Y3Sc2InN6(100) slab in C2/m, No. 12, 5.0 Å film
functional: LDA
calculated Eg: 0.00 eV